First-principles data

formula & system & theory & remark & result \\
\hline
reaction Ru(acac)2(CO)2* → Ru(acac)(CO)2* + acac* on Al-terminated RuAl(100) precovered with 2.5 CH3 per nm² & 1.61 nm² cell, acac: acetylacetonate & RPBE//rev-vdW-DF2 & - & activation barrier from the adsorbed reactant 0.92 eV \\
Ru(chd)(CO)$_{3}$(ads) → Ru(CO)$_{3}$(ads) + chd(ads) on Ru(10-15) & chd: 1,3-cyclohexadiene & rev-vdW-DF2 & this method missed its lab check; the barrier may be far too high, as the path may not begin at the reactant's lowest pose; it probably has a faster way to split; DFT didn't follow the whole path & activation barrier from the adsorbed reactant 1.11 eV \\
H$_{2}$O* → OH* + H* on Al/Cu-terminated η2-CuAl(001) (axes b < c < a) & - & r2SCAN+rVV10//rev-vdW-DF2 & the same calculation in rev-vdW-DF2 missed its lab check & activation barrier from the adsorbed reactant 0.63 eV; energy of the transition state relative to the gas-phase reactant -0.26 eV \\
the reaction cyclo[CH(SiI)CHCHCHCH]* → (Cp)* + SiI* on Mo/Si-terminated tetragonal MoSi2(110) & - & rev-vdW-DF2 & this method missed its lab check; the saddle has no imaginary mode on a rigid slab; the barrier may be too low, as DFT didn't follow the whole path; a much lower path may exist & activation barrier from the adsorbed reactant 1.25 eV \\